Computed values

Na$_{2}$SO$_{4}$·8H$_{2}$O(111) (No. 2), outermost layer a half layer of O$_{2}$H$_{2}$, subsurface NaH$_{2}$ | r2SCAN+rVV10 | out-of-plane displacement of outer hydrogen atoms (positive away from the slab centre): -0.22 Å | out-of-plane displacement of outer oxygen atoms (positive away from the slab centre): -0.26 Å